Simulation summary

formula, system, method, remark, energy barrier to attain the tetragonal phase [meV per formula unit]
polar orthorhombic (Pca21) Hf0.25Zr0.75O2 with Ba on 6.25% of the cation sites and compensating vacancies on 3.12% of the O sites, "stress-free, one quasi-random Zr23Hf7Ba2O62 cell, uniform polarization reversal through the tetragonal structure", r²SCAN+rVV10, not checked against measurements; the tetragonal structure is distorted; the reversed state isn't stable, 40.7